| crystal | case | theory | remark | adsorption energy, negative when adsorption is favourable [eV] |
|---|---|---|---|---|
| iPrOH adsorbed on Si0.5Ge0.5(100)-(2×1), with one Cl on each dimer atom | molecular adsorption, coverage 0.82 nm⁻² | rev-vdW-DF2//r²SCAN+rVV10 | not checked against measurements; one random arrangement of the alloy | -0.27 |